Simulation summary

## vanadium niobium oxide VNbO4 [Cmm2]
r2SCAN meta-GGA results
remark: doubtful: it includes the strain energy of another functional's geometry
formation energy per atom: -2.8 eV atom⁻¹